DFT results

DD-r2SCAN predicts that a gallium-site vacancy adjacent to a nitrogen-site vacancy in GaN (total magnetic moment 1 μB for q = +1 and 0 μB for q = 0) (remark: such barriers missed their lab check, and real ones can be far lower) has a classical capture barrier from the configuration-coordinate curves (electron capture at charge +1) of 0.85 eV, a Marcus capture barrier (electron capture at charge +1) of 0.90 eV and a Marcus capture barrier (hole capture at charge 0) of 0.30 eV. rev-vdW-DF2 predicts that the reaction Ni(EtCp)2(g) + 6 SiH2Cl2(g) → NiSi2(s) + 2 cyclo[C(CCH2)CHCHCHCH](g) + 4 SiHCl3(g) + 7 H2(g) (remark: this method missed its lab check, putting depositions too far uphill) has an electronic reaction energy of 3.67 eV, a reaction free energy with each gas at 1 bar (200 °C) of -0.58 eV, a reaction free energy with each gas at 1 bar (300 °C) of -1.28 eV and a reaction free energy with each gas at 1 bar (400 °C) of -1.99 eV. HSE06 on r2SCAN geometries gives an O atom (bonded to 1 In, 1 Ga and 1 Zn; 3.21 Å from the defect) at an O vacancy holding one H (charge -1; as H on metal; the missing O was bonded to 2 In and 1 Zn; nearest metals In at 2.0 Å, Zn at 2.3 Å, In at 2.5 Å, Ga at 2.8 Å and Ga at 3.4 Å) in amorphous In-Ga-Zn-O (In:Ga:Zn = 3:2:1) (remark: such values missed their lab check; a learned potential made the glass; it may ionize in a larger cell; metals trap two of the electrons, and in HSE06 such forms are almost never as stable as charge +1) a quadrupole coupling C_Q of ¹⁷O of -5.55 MHz. optB88-vdW//rev-vdW-DF2 predicts that MoF4* on O-precovered Mo(110), 8.0 O nm⁻² (slab area 1.12 × 10⁻¹⁴ cm² per cell) (remark: the same calculation in rev-vdW-DF2 missed its lab check on clean surfaces; the layer rearranges into a higher form than its reference, and a lower one may exist) has an adsorption energy (negative if bound) of -3.17 eV and a change in adsorption energy from the clean surface (positive if weaker) of 1.17 eV. HSE06 + Boltzmann transport with a constant mean free path gives ThCr2Si2-type SrRh2As2 (after r2SCAN structural relaxation) (remark: not checked against measurements) a transverse orbital magnetoresistance Δρ/ρ (averaged over three axes, with field times mean free path at 100 T nm) of 0.63 %, a transverse orbital magnetoresistance Δρ/ρ (averaged over three axes, with field times mean free path at 1000 T nm) of 26 %, a longitudinal orbital magnetoresistance Δρ/ρ (averaged over three axes, with field times mean free path at 100 T nm) of 0.25 % and a longitudinal orbital magnetoresistance Δρ/ρ (averaged over three axes, with field times mean free path at 1000 T nm) of 10 %. PBE0-D3(BJ)//ωB97X-D3(BJ) predicts that the gas-phase oxidative addition of HCl to RhCl(CO) to form RhHCl2(CO) (remark: the same calculation in ωB97M-V missed its lab check on transition metals' reaction enthalpies) has a reaction enthalpy at 298 K of -90.9 kJ/mol. rev-vdW-DF2//r2SCAN+rVV10 predicts that SiH2I2 on an initially clean (110) surface of InP (coverage 0.68 per nm², reacted: split into SiH2I (on In and P) and I (on In), 1 I-Si bond opened) (remark: the same calculation in r2SCAN+rVV10 missed its lab check; other products may be lower) has a reactive adsorption energy from the gas (negative if exothermic) of -1.82 eV. transition-state theory on rev-vdW-DF2//r2SCAN+rVV10 predicts that the reaction N-H* + HfCp2Cl2 → N-Hf(C5H5)2Cl* + HCl (HfCp2Cl2 = dichlorobis(cyclopentadienyl)hafnium) at a full inhibitor layer of acetylacetone (enol) (bound by Hacac + NH2* → C5H7O2* + NH3; 3.4 per nm²), less one molecule per cell, on amorphous Si3N4 film surface with NH2 and NH site densities of 4.3 and 4.3 nm⁻², respectively (1.16 nm² supercell, gas pressure 10 Pa) (remark: not checked against measurements; from a constrained structure, not a true saddle; its edge-sharing tetrahedra may be unusually reactive; one patch of a glass that a learned potential made; the products lie above the transition state; the slab has a lower form; with estimated vibrations) has a log10 of the net rate per site in s⁻¹, ignoring competing reactions (150 °C) of -25.4, a log10 of the net rate per site in s⁻¹, ignoring competing reactions (250 °C) of -21.0 and a log10 of the net rate per site in s⁻¹, ignoring competing reactions (350 °C) of -18.0. r²SCAN predicts that Cu [Fm-3m] (under a constant hydrostatic pressure of 4 GPa, in shear on (111) along [11-2], other stresses relaxed, stress and strain counted from the hydrostatic state) has a stiffness of the softest long-wavelength acoustic wave (at 10.5% shear strain) of 14.1 GPa. r2SCAN+rVV10 gives the reaction Zr* + 4 F* + 3 Zn(C2H5)2(g) → Zr vacancy + ZrF(C2H5)3(g) + 3 ZnF(C2H5)(g) at a top Zr atom (originally bonded to already come out onto the surface, 6.4 Å from its site, and has 6 F) on surface-fluorinated monoclinic ZrO2(-111) (F coverage: 18.0 atoms/nm²) (on a reconstructed surface, cell area 1.33 nm²) (remark: this method missed its lab check on which materials etch; the surface has many rebuilt forms, and lower ones may exist; the surface is metastable, as it has a lower form) an overall reaction energy per atom removed of 6.17 eV. rev-vdW-DF2 on r2SCAN+rVV10 geometries predicts that one Mo atom on free-standing graphene with a six-atom hole (one ring) whose 6 rim atoms each carry one H (remark: not checked against measurements; assumes that the spin changes freely) has a barrier to pass through the sheet from where it lands of 2.42 eV. r2SCAN on r2SCAN+rVV10 geometries predicts that a Cl atom (bonded to Hf; accepting an H bond from O; Cl-Hf 2.43 Å) of intact adsorbed HfCl4 on amorphous InGaZnO4 with 6.9 OH groups/nm² (surface coverage 0.86 nm⁻²) (remark: one small patch, and a learned potential made the glass; the surface is metastable, as it has a lower form; a bond of the surface opens) has a Bader charge of Cl (ground state) of -0.68 e, a Bader charge of Cl (with the core hole, counting its charge) of 0.06 e and an adsorbate's gain of Bader electrons with the core hole (which overstates the charge transfer) of 0.21. rev-vdW-DF2 predicts that the band of the Hf-O stretch of OH bonded to Hf (one mode per cell) at the reacting site before the step (O)2HfCl2* + H2O → (O)2HfCl(OH)* + HCl (earlier: HfCl4 binds at O-H and loses Cl as HCl, then the grafted group loses Cl as HCl to another O-H) on hydroxylated monoclinic HfO2(-111) with terminal and bridging OH densities of 2.3 and 2.3 nm⁻² respectively (computational cell 1.3 nm² in area) (remark: not checked against measurements) has an infrared intensity (per cell, field normal to the surface) of 25 km/mol. RPBE//rev-vdW-DF2 gives CH3C(CH)C(CH2)CH3 adsorbed on the Ru(0001) surface (remark: the same calculation in rev-vdW-DF2 missed its lab check) a formation energy (against CH4(g) and H2(g)) of 5.91 eV. rev-vdW-DF2//r2SCAN+rVV10 predicts that the etch step *WF + *F → WF2(g) (the W is an adatom, and takes F from the terrace) on W(110) at a terrace loading of 3.5 F/nm² (periodic surface cell, 1.13 nm² in area) (remark: not checked against measurements) has a reaction energy (to the adsorbed products, before desorption) of -0.21 eV and a reaction energy (to the adsorbed product in its lowest form found) of -0.32 eV. r²SCAN predicts that the O atom (of those within 4 Å) whose 1s level changes most at an O vacancy (charge 0) in amorphous Ga-Zn oxide (Ga:Zn = 5:1) (remark: such values missed their lab check; a learned potential made the glass) has a size of the quadrupole coupling C_Q of ¹⁷O (mean over 7 sites) of 4.61 MHz, a size of the quadrupole coupling C_Q of ¹⁷O (lowest of 7 sites) of 2.29 MHz, a size of the quadrupole coupling C_Q of ¹⁷O (highest of 7 sites) of 5.61 MHz and a scatter (1σ) of the size of the quadrupole coupling C_Q of ¹⁷O (over 7 sites) of 1.20 MHz. transition-state theory on HSE06-D3(BJ)//r2SCAN+rVV10 predicts that tetrakis(dimethylamido)hafnium adsorbed on a full inhibitor layer of ethanol (bound by EtOH + OH* → C2H5O* + H2O; 5.6 per nm²), less one molecule per cell, on Cu2O(100) slab with 5.6 bridge-bonded OH per nm² (native Cu oxide model) (1.43 nm² of surface per supercell) (remark: not checked against measurements; with estimated vibrations) has a log10 of the rate constant of molecular desorption in s⁻¹ (150 °C) of 11.8. scalar-relativistic MP2 gives an isolated pair of neutral V and Ir atoms (lowest electronic state found, spin-unrestricted) (remark: unlike r2SCAN's) a net number of unpaired spins (0.35 Å apart) of 0.00. binary-encounter-Bethe (BEB) theory on Hartree-Fock orbitals with an ωB97M-V threshold predicts that gaseous Nb(SiH3)F4 (name: tetrafluoro(silyl)niobium) (remark: not checked against measurements; Hartree-Fock's electronic state may differ from DFT's) has a total electron-impact ionization cross section at 12 eV of 0.203 Å², a total electron-impact ionization cross section at 15 eV of 0.740 Å², a total electron-impact ionization cross section at 20 eV of 2.27 Å², a total electron-impact ionization cross section at 30 eV of 5.85 Å², a total electron-impact ionization cross section at 50 eV of 9.18 Å² and a total electron-impact ionization cross section at 70 eV of 10.4 Å². r²SCAN gives MgO [Fm-3m, No. 225] (under [100] uniaxial tensile stress) a volume change (at 1% tensile strain) of 0.5 %, a volume change (at 2.5% tensile strain) of 1.4 %, a volume change (at 5% tensile strain) of 2.8 %, a volume change (at 7.5% tensile strain) of 4.3 % and a volume change (at 10% tensile strain) of 5.9 %. r²SCAN gives Ir [Fm-3m, No. 225] (constant hydrostatic P = 4 GPa, tension ∥ [111], other σ_ij relaxed, σ and ε referenced to the state under P alone) a stiffness of the softest long-wavelength acoustic wave (at 5% tensile strain) of 146.3 GPa and a stiffness of the softest long-wavelength acoustic wave (at 7.5% tensile strain) of 116.8 GPa. PBEsol gives the boron interstitial in Ag [Fm-3m, No. 225] (remark: not checked against measurements) a formation energy relative to that of B's most stable site of 0.00 eV. PBE0-D3(BJ)//ωB97X-D3(BJ) gives the gas-phase ion-pair formation e⁻ + InCl2(dmp) → InCl2⁻ + dmp⁺ (rearranged) + e⁻ (dmp: 3-dimethylaminopropyl) (remark: not checked against measurements) a thermochemical threshold energy at 0 K of 5.22 eV. ωB97M-V/SMD//B3LYP-D4 with 12 explicit outer waters predicts that the substitution step from [MoO3F(H2O)2]⁻ to [MoO2F2(OH)(H2O)]⁻ in water (HF consumed, H2O released) (remark: not checked against measurements, and ωB97M-V/SMD's mean absolute error on binding constants is 1.8 log units) has a log10 of the equilibrium constant at 25 °C of 1.4 and a standard Gibbs energy of reaction at 25 °C of -7.9 kJ/mol.